Computed values

formula  space group  case  functional  result  experiment
NiAs-type nickel(II) telluride  -  -  r2SCAN meta-GGA  density 8.47 g/cm^3; energy above the lowest-energy combination of other phases 47 meV per atom; E_coh per atom 3.61 eV/atom; electronic DOS g(E_F) 0.66 per eV per atom  density 8.08 g/cm³ (NiAs type, powder, pycnometry), cohesive energy 660 kJ/mol (heats of formation)
Cl1 F4 K1 Rb2 Se1 Zr1  I4mm, #107  -  r2SCAN meta-GGA  bulk elastic modulus 24 GPa  -
Ni3Pd11Sb2  C2/m  (20-1) surface  r2SCAN meta-GGA  γ_surf 1.6 J/m²  -
Fe1 K1 Mo1 O5  Pnna, #52  -  r2SCAN meta-GGA  magnetization M 0.0 μB per atom  -
Bi1 Cr2 Si1  P4/nmm, #129  -  r2SCAN+rVV10  max. atomic moment 3.20 Bohr magnetons; saturation magnetic polarisation J_s 0.07 T; abs((N_↑ − N_↓)/(N_↑ + N_↓)) at E_F 10 %  -
C1 N2 V3  P6_3/mmc, #194  -  r2SCAN meta-GGA  magnetization M 0.0 μB per atom  -
W2N3 (ditungsten trinitride)  P6_3/mmc, #194  without spin polarization  r2SCAN meta-GGA  calculated band gap 0.0 eV  -
La2 Pd1 S5  P2_1/c, #14  -  r2SCAN+rVV10  heat of formation -1.7 eV/atom  -